Simulation summary

formula & case & theory & remark & -1/-2 CTL referenced to the VBM of amorphous Si$_{3}$N$_{4}$ [eV] \\
\hline
an O vacancy near the interface of SiO2 on Si3N4 & 4.1 Å into the amorphous SiO2 from interface 2, at a site bonded to 2 Si & r²SCAN & one site in one model; includes a wider rearrangement of the stack; not converged with the cell's size; the same calculation in HSE06 missed its lab check & 2.75 \\